DFT results

O* on the Au(111)-supported Li monolayer with +2.5% applied strain by PET-MAD (a learned potential) → oxygen adsorption energy (θ = 1/4 ML) -4.52 eV, adsorption energy of oxygen on increasing the coverage from 1/4 to 1/2 ML -3.24 eV, ΔE_ads(O, 1/2 → 1 ML) -2.01 eV, wavenumber of the perpendicular mode of adsorbed O at 1/4 ML 292 cm-1
oxygen on a monolayer of Rh on Au(111) by PET-MAD (a learned potential) → oxygen adsorption energy (θ = 1/4 ML) -4.08 eV, adsorption energy of oxygen on increasing the coverage from 1/4 to 1/2 ML -3.43 eV, ΔE_ads(O, 1/2 → 1 ML) -2.63 eV, wavenumber of the perpendicular mode of adsorbed O at 1/4 ML 389 cm-1
oxygen adsorbed on a single atomic layer of vanadium over osmium on ruthenium (0001) subjected to -3% strain by r²SCAN (VASP, free layers: 2, k points: 12, layers: 4, spin orbit: False) → oxygen adsorption energy (θ = 1/4 ML) -5.85 eV, adsorption energy of oxygen on increasing the coverage from 1/4 to 1/2 ML -5.08 eV, ΔE_ads(O, 1/2 → 1 ML) -3.83 eV, wavenumber of the perpendicular mode of adsorbed O at 1/4 ML 551 cm-1
oxygen on a monolayer of Zn on Cu(111) by PET-MAD (a learned potential) → oxygen adsorption energy (θ = 1/4 ML) -2.52 eV, adsorption energy of oxygen on increasing the coverage from 1/4 to 1/2 ML -1.93 eV, ΔE_ads(O, 1/2 → 1 ML) 0.635 eV, wavenumber of the perpendicular mode of adsorbed O at 1/4 ML 472 cm-1
oxygen on a monolayer of Re on W on V(110) by PET-MAD (a learned potential) → oxygen adsorption energy (θ = 1/4 ML) -3.86 eV, adsorption energy of oxygen on increasing the coverage from 1/4 to 1/2 ML -3.92 eV, ΔE_ads(O, 1/2 → 1 ML) -3.24 eV, wavenumber of the perpendicular mode of adsorbed O at 1/4 ML 537 cm-1
O/Re(0001) at +8% strain by PET-MAD (a learned potential) → oxygen adsorption energy (θ = 1/4 ML) -5.24 eV, adsorption energy of oxygen on increasing the coverage from 1/4 to 1/2 ML -4.91 eV, ΔE_ads(O, 1/2 → 1 ML) -4.09 eV, wavenumber of the perpendicular mode of adsorbed O at 1/4 ML 494 cm-1
oxygen on a monolayer of Os on Ag(111) at -4.8% strain by BEEF-vdW (Quantum ESPRESSO) → oxygen adsorption energy (θ = 1/4 ML) -3.46 eV, adsorption energy of oxygen on increasing the coverage from 1/4 to 1/2 ML -3.05 eV, ΔE_ads(O, 1/2 → 1 ML) -2.01 eV, adsorbate-induced work function change at 1/4 ML -0.10 eV, wavenumber of the perpendicular mode of adsorbed O at 1/4 ML 359 cm-1
oxygen on a monolayer of Fe on Mo(110) by r²SCAN (VASP) → oxygen adsorption energy (θ = 1/4 ML) -3.65 eV, adsorption energy of oxygen on increasing the coverage from 1/4 to 1/2 ML -2.79 eV, ΔE_ads(O, 1/2 → 1 ML) -2.00 eV, wavenumber of the perpendicular mode of adsorbed O at 1/4 ML 438 cm-1
oxygen on a monolayer of Na on Pb(111) at +3% strain by PET-MAD (a learned potential) → oxygen adsorption energy (θ = 1/4 ML) -3.90 eV, adsorption energy of oxygen on increasing the coverage from 1/4 to 1/2 ML -2.79 eV, ΔE_ads(O, 1/2 → 1 ML) -4.03 eV, wavenumber of the perpendicular mode of adsorbed O at 1/4 ML 310 cm-1
Os/Ag/Au(111) surface (one Os layer) with adsorbed oxygen by PET-MAD (a learned potential) → oxygen adsorption energy (θ = 1/4 ML) -5.70 eV, adsorption energy of oxygen on increasing the coverage from 1/4 to 1/2 ML -3.85 eV, ΔE_ads(O, 1/2 → 1 ML) -3.05 eV, wavenumber of the perpendicular mode of adsorbed O at 1/4 ML 306 cm-1
O/Ag(111) at +3% strain by r²SCAN (our DFT code) → oxygen adsorption energy (θ = 1/4 ML) -0.511 eV, adsorption energy of oxygen on increasing the coverage from 1/4 to 1/2 ML 0.475 eV, adsorbate-induced work function change at 1/4 ML 1.1 eV, wavenumber of the perpendicular mode of adsorbed O at 1/4 ML 350 cm-1
O/Y(0001) at +3% strain by PET-MAD (a learned potential) → oxygen adsorption energy (θ = 1/4 ML) -7.42 eV, adsorption energy of oxygen on increasing the coverage from 1/4 to 1/2 ML -7.28 eV, ΔE_ads(O, 1/2 → 1 ML) -7.35 eV, wavenumber of the perpendicular mode of adsorbed O at 1/4 ML 195 cm-1
oxygen on Al(111) by r²SCAN (our DFT code) → oxygen adsorption energy (θ = 1/4 ML) -4.45 eV, adsorption energy of oxygen on increasing the coverage from 1/4 to 1/2 ML -4.95 eV, adsorbate-induced work function change at 1/4 ML 0.26 eV, wavenumber of the perpendicular mode of adsorbed O at 1/4 ML 406 cm-1
oxygen on a monolayer of Ta on Nb on Ta(110) by the mean of r²SCAN and BEEF-vdW → oxygen adsorption energy (θ = 1/4 ML) -5.05 eV, adsorbate-induced work function change at 1/4 ML -0.32 eV, energy of interchanging the first and second layers of the O-covered surface -0.12 eV/atom
Rh/Os/Ru(0001) surface (one Rh layer) with adsorbed oxygen by r²SCAN (VASP) → oxygen adsorption energy (θ = 1/4 ML) -1.98 eV, adsorption energy of oxygen on increasing the coverage from 1/4 to 1/2 ML -1.46 eV, ΔE_ads(O, 1/2 → 1 ML) -0.277 eV, wavenumber of the perpendicular mode of adsorbed O at 1/4 ML 486 cm-1
O* on the Mo(110)-supported W monolayer with -2% applied strain by the mean of r²SCAN and BEEF-vdW → oxygen adsorption energy (θ = 1/4 ML) -3.99 eV, adsorption energy of oxygen on increasing the coverage from 1/4 to 1/2 ML -3.90 eV, ΔE_ads(O, 1/2 → 1 ML) -3.40 eV, adsorbate-induced work function change at 1/4 ML -0.07 eV, wavenumber of the perpendicular mode of adsorbed O at 1/4 ML 519 cm-1, energy of interchanging the first and second layers of the O-covered surface -0.12 eV/atom
chemisorbed oxygen on Ir/Pt(111) capped with one monolayer of Pt (-2.2% strain) by the mean of r²SCAN and BEEF-vdW → oxygen adsorption energy (θ = 1/4 ML) -0.81 eV, adsorption energy of oxygen on increasing the coverage from 1/4 to 1/2 ML -0.251 eV, ΔE_ads(O, 1/2 → 1 ML) 0.737 eV, adsorbate-induced work function change at 1/4 ML 0.37 eV, energy of interchanging the first and second layers of the O-covered surface -0.24 eV/atom
O* on the Re(0001)-supported Al monolayer with +2% applied strain by PET-MAD (a learned potential) → oxygen adsorption energy (θ = 1/4 ML) -5.56 eV, adsorption energy of oxygen on increasing the coverage from 1/4 to 1/2 ML -5.27 eV, ΔE_ads(O, 1/2 → 1 ML) -6.22 eV, wavenumber of the perpendicular mode of adsorbed O at 1/4 ML 349 cm-1
O* on the Pd monolayer of Pd/Au/Nb(110) with +2% applied strain by PET-MAD (a learned potential) → oxygen adsorption energy (θ = 1/4 ML) -2.42 eV, adsorption energy of oxygen on increasing the coverage from 1/4 to 1/2 ML -1.67 eV, ΔE_ads(O, 1/2 → 1 ML) -0.962 eV, wavenumber of the perpendicular mode of adsorbed O at 1/4 ML 329 cm-1
oxygen on a monolayer of Os on Pt(111) at +8.3% strain by PET-MAD (a learned potential) → oxygen adsorption energy (θ = 1/4 ML) -5.62 eV, adsorption energy of oxygen on increasing the coverage from 1/4 to 1/2 ML -4.05 eV, ΔE_ads(O, 1/2 → 1 ML) -2.32 eV, wavenumber of the perpendicular mode of adsorbed O at 1/4 ML 381 cm-1
O/V(110) at +1% strain by PET-MAD (a learned potential) → oxygen adsorption energy (θ = 1/4 ML) -6.43 eV, adsorption energy of oxygen on increasing the coverage from 1/4 to 1/2 ML -5.77 eV, ΔE_ads(O, 1/2 → 1 ML) -4.84 eV, wavenumber of the perpendicular mode of adsorbed O at 1/4 ML 530 cm-1
Pt/Ag/Au(111) surface (one Pt layer) with adsorbed oxygen by BEEF-vdW (VASP) → oxygen adsorption energy (θ = 1/4 ML) -1.45 eV, adsorption energy of oxygen on increasing the coverage from 1/4 to 1/2 ML -0.745 eV, ΔE_ads(O, 1/2 → 1 ML) 0.644 eV, wavenumber of the perpendicular mode of adsorbed O at 1/4 ML 360 cm-1
oxygen on Fe(110) at +10.8% strain by BEEF-vdW (VASP, free layers: 2, k points: 12, layers: 4) → oxygen adsorption energy (θ = 1/4 ML) -3.36 eV, wavenumber of the perpendicular mode of adsorbed O at 1/4 ML 410 cm-1
O/Mo(110) at +2.2% strain by r²SCAN (VASP, four layers) → oxygen adsorption energy (θ = 1/4 ML) -4.49 eV, adsorption energy of oxygen on increasing the coverage from 1/4 to 1/2 ML -4.21 eV, ΔE_ads(O, 1/2 → 1 ML) -3.67 eV, wavenumber of the perpendicular mode of adsorbed O at 1/4 ML 481 cm-1
Pd/Os/Ru(0001) surface (one Pd layer) with adsorbed oxygen by PET-MAD (a learned potential) → oxygen adsorption energy (θ = 1/4 ML) -1.83 eV, adsorption energy of oxygen on increasing the coverage from 1/4 to 1/2 ML -1.05 eV, ΔE_ads(O, 1/2 → 1 ML) 0.215 eV, wavenumber of the perpendicular mode of adsorbed O at 1/4 ML 460 cm-1
oxygen on a monolayer of Fe on Cu(111) by BEEF-vdW (Quantum ESPRESSO) → oxygen adsorption energy (θ = 1/4 ML) -3.23 eV, adsorption energy of oxygen on increasing the coverage from 1/4 to 1/2 ML -2.51 eV, ΔE_ads(O, 1/2 → 1 ML) -1.85 eV, adsorbate-induced work function change at 1/4 ML 0.44 eV
O/Ta(110) at -3% strain by the mean of r²SCAN and BEEF-vdW → oxygen adsorption energy (θ = 1/4 ML) -4.84 eV, adsorbate-induced work function change at 1/4 ML -0.32 eV, energy of interchanging the first and second layers of the O-covered surface 0.00 eV/atom
O/Ni(111) at +4.2% strain by PET-MAD (a learned potential) → oxygen adsorption energy (θ = 1/4 ML) -3.77 eV, adsorption energy of oxygen on increasing the coverage from 1/4 to 1/2 ML -3.02 eV, ΔE_ads(O, 1/2 → 1 ML) -1.47 eV, wavenumber of the perpendicular mode of adsorbed O at 1/4 ML 494 cm-1
O/Be(0001) at -4.9% strain by the mean of r²SCAN and BEEF-vdW (remark: the structure didn't stay intact) → oxygen adsorption energy (θ = 1/4 ML) -3.51 eV, adsorption energy of oxygen on increasing the coverage from 1/4 to 1/2 ML -2.71 eV, ΔE_ads(O, 1/2 → 1 ML) 0.495 eV, adsorbate-induced work function change at 1/4 ML 0.41 eV, wavenumber of the perpendicular mode of adsorbed O at 1/4 ML 553 cm-1, energy of interchanging the first and second layers of the O-covered surface 0.00 eV/atom
O/Nb(110) at +4% strain by PET-MAD (a learned potential) → oxygen adsorption energy (θ = 1/4 ML) -6.00 eV, adsorption energy of oxygen on increasing the coverage from 1/4 to 1/2 ML -5.84 eV, ΔE_ads(O, 1/2 → 1 ML) -5.29 eV, wavenumber of the perpendicular mode of adsorbed O at 1/4 ML 466 cm-1
O/Pt(111) at +2.4% strain by PET-MAD (a learned potential) → oxygen adsorption energy (θ = 1/4 ML) -2.29 eV, adsorption energy of oxygen on increasing the coverage from 1/4 to 1/2 ML -1.69 eV, ΔE_ads(O, 1/2 → 1 ML) -0.699 eV, wavenumber of the perpendicular mode of adsorbed O at 1/4 ML 426 cm-1
oxygen adsorbed on Al(111) with a subsurface Mo layer by r²SCAN (VASP, four layers) → oxygen adsorption energy (θ = 1/4 ML) -4.31 eV, adsorption energy of oxygen on increasing the coverage from 1/4 to 1/2 ML -4.62 eV, ΔE_ads(O, 1/2 → 1 ML) -5.41 eV, wavenumber of the perpendicular mode of adsorbed O at 1/4 ML 377 cm-1